PW91 run on Ca2CrReO6 (space group Fm-3m) (remark: doubtful) finished: D(E) averaged from about 0.4 eV below to about 0.4 eV above E_F = 0.220 states/eV per atom, near-E_F spin polarization = -84.66 %, maximum site-projected spin moment = 2.278 μB
DFT (PBEsol) run on Fe2Co3Ni3 (space group Fmmm) finished: D(E) averaged from about 0.4 eV below to about 0.4 eV above E_F = 0.910 states/eV per atom, near-E_F spin polarization = -44.72 %, maximum site-projected spin moment = 2.654 μB
DFT (r2SCAN) run on Mn2FeCo3Ni6 (space group Pmm2), substitutional lithium on the nickel site (site 5 of 6), with 16.7% lithium finished: D(E) averaged from about 0.4 eV below to about 0.4 eV above E_F = 0.673 states/eV per atom, near-E_F spin polarization = -55.56 %, total magnetization of the cell = 18.89 μB, maximum site-projected spin moment = 3.639 μB
r²SCAN+rVV10 run on RuBr3 (space group P63/mcm), neutral Ru vacancy, under +1.2% of biaxial strain in the (0001) plane, 24-atom cell (remark: doubtful) finished: D(E) averaged from about 0.4 eV below to about 0.4 eV above E_F = 0.841 states/eV per atom
DFT (r2SCAN) run on YAuPb (space group F-43m), neutral gold-on-yttrium antisite, cell size N_atoms = 24 finished: D(E) averaged from about 0.4 eV below to about 0.4 eV above E_F = 0.270 states/eV per atom
SCAN run on Cr3Si (space group Pm-3n), substitutional zinc on the silicon site, with 12.5% zinc finished: D(E) averaged from about 0.4 eV below to about 0.4 eV above E_F = 0.638 states/eV per atom
PBE+D3 run on GaSb (space group I-4m2) finished: D(E) averaged from about 0.4 eV below to about 0.4 eV above E_F = 0.410 states/eV per atom
DFT (r2SCAN) run on fluorite-type PtAl2 (space group Fm-3m), Ge substituting for Al, 1 in 16 finished: D(E) averaged from about 0.4 eV below to about 0.4 eV above E_F = 0.366 states/eV per atom
DFT (PBE) run on body-centered cubic Nb, substitutional lead, site fraction 1/32 finished: D(E) averaged from about 0.4 eV below to about 0.4 eV above E_F = 1.236 states/eV per atom
DFT (PBE) run on NbReSi4 (space group C2/m), neutral Re-on-Nb antisite, 36-atom cell finished: D(E) averaged from about 0.4 eV below to about 0.4 eV above E_F = 0.229 states/eV per atom
DFT (r2SCAN) run on Hf2GaSb3 (space group P-4m2), substitutional lead on the gallium site, site fraction 1/4 finished: D(E) averaged from about 0.4 eV below to about 0.4 eV above E_F = 0.348 states/eV per atom
DFT (LDA) run on ordered CuS0.5Se0.5 (space group P3m1), neutral vacancy on the selenium sublattice (site 3 of 3), cell size N_atoms = 36 finished: D(E) averaged from about 0.4 eV below to about 0.4 eV above E_F = 0.334 states/eV per atom
DFT (PBE) run on Si2CGe (space group Pmm2), substitutional cobalt on the silicon site (next to 2 Ge and 2 Si), site fraction 1/16 finished: D(E) averaged from about 0.4 eV below to about 0.4 eV above E_F = 0.203 states/eV per atom
LAK run on HfTi2Nb3C6 (space group C2/m) finished: D(E) averaged from about 0.4 eV below to about 0.4 eV above E_F = 0.275 states/eV per atom
GFN1-xTB (tight binding) run on SnGe7Si2 (space group Cm), neutral Sn vacancy, 40-atom cell finished: D(E) averaged from about 0.4 eV below to about 0.4 eV above E_F = 0.250 states/eV per atom
r²SCAN+rVV10 run on NbWSe4 (space group P-6m2), with -2.4% equibiaxial strain applied parallel to (0001) finished: D(E) averaged from about 0.4 eV below to about 0.4 eV above E_F = 0.400 states/eV per atom
vdW-DF2 run on infinite-layer CaCuO2, neutral vacancy on the oxygen sublattice, cell size N_atoms = 32 finished: D(E) averaged from about 0.4 eV below to about 0.4 eV above E_F = 0.169 states/eV per atom
DFT (LDA) run on O1-CoO2 (space group P-3m1), substitutional chlorine on the oxygen site, site fraction 1/18 finished: D(E) averaged from about 0.4 eV below to about 0.4 eV above E_F = 0.871 states/eV per atom, near-E_F spin polarization = -34.83 %, total magnetization of the cell = 5.871 μB, maximum site-projected spin moment = 0.595 μB
DFT (PBEsol) run on CoNi2S4 (space group I41/amd) finished: D(E) averaged from about 0.4 eV below to about 0.4 eV above E_F = 0.510 states/eV per atom
DFT (PBE) run on VMoB4 (space group Pmmm), substitutional titanium on the vanadium site, site fraction 1/4 finished: D(E) averaged from about 0.4 eV below to about 0.4 eV above E_F = 0.424 states/eV per atom
DFT (PBE) run on MoH (space group P42/mmc) finished: D(E) averaged from about 0.4 eV below to about 0.4 eV above E_F = 0.564 states/eV per atom
DFT (PBE) run on ordered Hf0.5Zr0.5N (space group P-6m2), substitutional carbon on the nitrogen site, with 5.56% carbon finished: D(E) averaged from about 0.4 eV below to about 0.4 eV above E_F = 0.261 states/eV per atom
DFT (PBEsol) run on Th2Ga (space group I4/mcm), Si substituting for Ga, 1 in 8 finished: D(E) averaged from about 0.4 eV below to about 0.4 eV above E_F = 1.031 states/eV per atom
DFT (r2SCAN) run on NiAs-type CrTe, (11-20) surface, 8.1 Å slab finished: D(E) averaged from about 0.4 eV below to about 0.4 eV above E_F = 0.362 states/eV per atom, near-E_F spin polarization = 84.19 %, maximum site-projected spin moment = 3.709 μB